{"formula": "LiAgHgSiSe4", "sg": "Pc", "xc": "PET-MAD-S 1.6 (machine-learned potential)", "shear modulus (VRH average) [GPa]": 13.35, "E_VRH [GPa]": 36.10, "maximum phonon frequency at Γ (simulation cell) [1/cm]": 419.2, "ΔH_mix relative to Li2HgSiSe4 (Pmn21) and Ag2HgSiSe4 (Pmn21) [meV/atom]": 1.054, "VRH Poisson's ratio": 0.352, "polycrystalline longitudinal elastic wave velocity vl [km s⁻¹]": 3.273}
{"formula": "MgBeSe2", "sg": "P3m1", "case": "(11-20) surface, 7.8 Å film", "xc": "DFT-r2SCAN", "conduction band minimum below the vacuum level [eV]": 2.54}
{"formula": "Ni2Ge", "sg": "P-62m", "case": "neutral Ni vacancy (12-fold site), 27-atom cell, Ge-rich", "xc": "r²SCAN+rVV10+SOC", "E_f [eV]": 0.23}
{"formula": "W2Mo3S10", "sg": "Cm, no. 8", "xc": "r²SCAN+rVV10", "hole eff. mass (directional harmonic avg.) [m_e]": 0.702}
{"formula": "SrMgIn3", "sg": "I-4m2", "case": "(100) surface, 9.3 Å film", "xc": "HISS", "remark": "doubtful", "density of states N(E) averaged over approximately EF ± 0.2 eV [states/eV per atom]": 0.357}
{"formula": "CaNiSi2", "case": "(11-20)-oriented film, approximately 8 Å thick, indexed in the ordered unit cell, with La on the outermost Ca sites", "xc": "DFT-PBEsol", "density of states N(E) averaged over approximately EF ± 0.2 eV [states/eV per atom]": 0.436}
{"formula": "Mn4GeS8", "sg": "R-3m, no. 166", "case": "V_Mn⁰ defect (site 1 of 2), 26 atoms/cell", "xc": "r²SCAN-L", "density of states N(E) averaged over approximately EF ± 0.4 eV [states/eV per atom]": 0.377, "spin polarization near the Fermi level [%]": -10.88, "total magnetic moment per cell [μ_B]": 20.47, "largest on-site spin moment [μ_B]": 3.839}
{"formula": "ilmenite CdSnO3", "sg": "R-3", "xc": "HISS", "theoretical width of the largest electronic gap close to EF [eV]": 3.807, "theoretical ε(lowest unoccupied) − ε(highest occupied) [eV]": 3.807, "measured": "band gap = 3.07 eV (ilmenite)"}
{"formula": "ZrTiFe2", "sg": "P4/mmm, no. 123", "case": "V_Zr⁰ defect, supercell size: 32 atoms, reference: pure elements", "xc": "PET-OMat-S (machine-learned potential)", "E_f [eV]": 2.79}
{"formula": "quadruple perovskite SrFe4Cu3O12", "case": "Ag_Cu defect, 1 of 6 replaced", "xc": "DFT-r2SCAN", "remark": "doubtful", "ΔE_sub [eV]": 1.55}
{"formula": "LaNbO4", "sg": "I4_1/a, no. 88", "case": "Rh_Nb defect, 1 of 8 replaced", "xc": "DFT-r2SCAN", "lattice parameter a [Å]": 5.398, "unit cell dimension c [Å]": 11.65, "average of the 4 shortest interatomic distances from the doping site [Å]": 1.843, "relative change in volume per atom [%]": -0.067}
{"formula": "KCuH2", "sg": "I-42d, no. 122", "case": "V_K⁰ defect, supercell size: 32 atoms, reference: pure elements", "xc": "SevenNet-l3i5 (machine-learned potential)", "E_f [eV]": -0.40}
{"formula": "GdAgCu4", "sg": "F-43m", "case": "Mn substituting for Cu, 1 in 16", "xc": "DFT-r2SCAN", "density of states N(E) averaged over approximately EF ± 0.4 eV [states/eV per atom]": 0.440, "spin polarization near the Fermi level [%]": -5.53, "total magnetic moment per cell [μ_B]": 33.16, "largest on-site spin moment [μ_B]": 6.848}
{"formula": "Fr2KAgF6", "sg": "Fm-3m, no. 225", "case": "O_i⁰ defect, 30 atoms/cell", "xc": "DFT-r2SCAN", "remark": "doubtful: the average over energy may be far from the value at the Fermi level itself, and can even change the other way", "density of states N(E) averaged over approximately EF ± 0.4 eV [states/eV per atom]": 0.363}
{"formula": "PdSnSe4", "sg": "C2/m", "case": "N substituting for Se (next to 2 Pd and 1 Sn), 1 in 24", "xc": "CAM-B3LYP", "theoretical width of the largest electronic gap close to EF [eV]": 2.467, "theoretical ε(lowest unoccupied) − ε(highest occupied) [eV]": 2.467, "total magnetic moment per cell [μ_B]": 1, "largest on-site spin moment [μ_B]": 0.817}
{"formula": "(1 0 0)-oriented Zr2MoGe2 surface", "sg": "P4/mbm, no. 127", "case": "d_slab = 6.8 Å", "xc": "DFT-r2SCAN", "density of states N(E) averaged over approximately EF ± 0.2 eV [states/eV per atom]": 0.953}
{"formula": "Ca4Ag2ZnGa", "sg": "R-3m, no. 166", "case": "Cd_Ag defect, 1 of 8 replaced", "xc": "MACE-MPA-0 (machine-learned potential)", "ΔE_sub [eV]": -0.10}
{"formula": "Ba3Sn2O7", "sg": "I4/mmm, no. 139", "case": "In_Sn defect, 1 of 4 replaced", "xc": "DFT-r2SCAN", "lattice parameter a [Å]": 4.175, "unit cell dimension c [Å]": 21.62, "average of the 6 shortest interatomic distances from the doping site [Å]": 2.144, "relative change in volume per atom [%]": 1.575}
{"formula": "Nb3W2Mo4", "sg": "P-3m1", "case": "(10-10) surface, 3.9 Å film", "xc": "DFT-PBEsol", "E_vac − EF [eV]": 4.19}
{"formula": "(0 1 0)-oriented TaNiGe surface", "sg": "Pnma, no. 62", "case": "d_slab = 7.5 Å", "xc": "DFT-r2SCAN", "surface energy per unit area [J m⁻²]": 2.44}
{"formula": "InN", "sg": "F-43m, no. 216", "case": "Pt_In defect, 1 of 27 replaced", "xc": "DFT (LDA)", "remark": "doubtful", "total magnetic moment per cell [μ_B]": 1, "largest on-site spin moment [μ_B]": 0.446}
{"formula": "(1 0 0)-oriented HfFeP surface", "sg": "Pnma, no. 62", "case": "d_slab = 15.5 Å", "xc": "r²SCAN+SOC", "E_vac − EF [eV]": 4.81}
{"formula": "(1 1 0)-oriented TiTaNbRu3 surface", "sg": "P4mm, no. 99", "case": "d_slab = 8.6 Å", "xc": "DFT-HSE06", "theoretical band gap [eV]": 0.00}
{"formula": "CsAlTe2", "sg": "C2/c, no. 15", "xc": "DFT-PBEsol", "electron effective mass [m_e]": 0.75}